[rev-vdW-DF2//r2SCAN+rVV10] bare Ru(0001), reaction RuCp2 → C10H9Ru* + H* (by C-H scission; RuCp2 = bis(cyclopentadienyl)ruthenium) at a full inhibitor layer of pyridine (bound by pyridine → pyridine*; 2.5 per nm²), less one molecule per cell,, 1.57 nm² cell (remark: not checked against measurements; from a constrained structure, not a true saddle): saddle-point energy relative to the isolated reactants = -0.41 eV, activation barrier from the adsorbed state = 0.10 eV, transition-state energy difference between the inhibited and uninhibited surfaces (inhibited − uninhibited, each at its best site) = 1.31 eV
[rev-vdW-DF2//r2SCAN+rVV10] amorphous SiO2 film surface with an areal OH density of 4.1/nm², reaction O-[C4H12NSi]* + Hf(OtBu)4 → O-Hf(OtBu)3* + [C4H12NSi]OtBu (Hf(OtBu)4 = tetrakis(tert-butoxo)hafnium) at a full inhibitor layer of bis(dimethylamino)dimethylsilane (bound by SiMe2(NMe2)2 + H* → SiC4H12N* + C2H7N; 2.1 per nm²), slab cell with a surface area of 1.45 nm² (remark: not checked against measurements; one patch of a glass that a learned potential made; the slab has a lower form): saddle-point energy relative to the isolated reactants = 2.35 eV, energy of the adsorbed products relative to the separated reactants = 1.76 eV, ΔE, separated reactants → separated products = 0.31 eV